DFT results

MgRb₂SiS₄ (space group Fddd) by r2SCAN+rVV10 shifted to the HSE06 gap → long-wavelength refractive index 1.90, optical permittivity ε_opt 3.60, index of refraction at 589 nm 1.95, zero-frequency electronic birefringence Δn(0) 0.054, refractive-index anisotropy at 589 nm 0.059, Abbe number 25
Mo₂MnCsO₈ (space group C2/m) by r2SCAN+U shifted to the HSE06 gap → long-wavelength refractive index 1.83, optical permittivity ε_opt 3.36, index of refraction at 589 nm 1.88, zero-frequency electronic birefringence Δn(0) 0.053, refractive-index anisotropy at 589 nm 0.056, Abbe number 27